Computed values

HfO$_4$Pb$_2$ [I4/mmm, No. 139] (P = 12 GPa) was studied in MACE-MPA-0 (machine-learned potential), where its mean atomic volume equals 14.7 Å^3/atom.
Al$_4$CuIrNi$_4$ [Cm, No. 8] (+3% (100) biaxial strain) was studied in rSCAN, where its electronic DOS in a window of about ±0.2 eV centered on the Fermi energy equals 0.481 states/eV per atom.
CuNbPtW [Pmm2, No. 25] (P = 16 GPa) was studied in DFT-PBEsol, where its mean atomic volume equals 14.0 Å^3/atom.
Ga$_2$GeSn$_5$Ti$_4$ [Cm, No. 8] was studied in DFT-r2SCAN, where its lattice parameter along the a axis equals 7.738 angstrom, its unit-cell parameter b equals 7.934 angstrom, its lattice constant c equals 7.728 angstrom, its calculated density equals 7.209 g/cc, its mean nearest-neighbour distance equals 2.793 angstrom and its conventional unit cell angle β equals 104.5 °.